crystal & symmetry & method & result \\
\hline
CaZn$_{2}$ & Imma & r²SCAN & computed band gap 0.00 eV \\
Tc3Ru & P63/mmc & r²SCAN & net magnetic moment 0.00 μB/atom \\
Y$_{3}$Cu$_{4}$Ge$_{4}$ & Immm & r²SCAN & volume 17.5 Å³/atom \\
spinel zinc chromite & - & HSE06 & computed least direct gap 4.60 eV \\